When MoBr$_4$ (C2/m) (uniaxial strain ε = +0.8% along [001]) is calculated with rVV10, the volume is 27.6 Å³ per atom.
We ran r2SCAN meta-GGA on Al$_3$Ga$_3$N$_4$Sb$_2$ (P3m1) (remark: doubtful) and found that its reflectance at 589 nm is 73.41 %, its refractive index at 589 nm is 0.945, its extinction coefficient at 589 nm is 3.229 and its extinction coefficient at 193 nm is 1.577.